Formula; Case; Functional; Remark; N–H bond length [Å]; N–Si bond length [Å]; N–Mg bond length to the adsorbate [Å]; H···N hydrogen-bond length (as donor) [Å]
β-Si3N4 (0001) with surface densities of 6.0 nm⁻² for NH2 and 6.0 nm⁻² for NH; "surface N atom (bonded to 2 H and Si, and to Mg of the adsorbate; donating an H bond to N; 0.1 Å above the adsorbate-free surface's top heavy atom) beside intact adsorbed MgCp2, coverage 0.67 per nm²"; r²SCAN+rVV10; partly dissociated, with a bond stretched by over 18%; 1.03; 1.78; 2.17; 2.17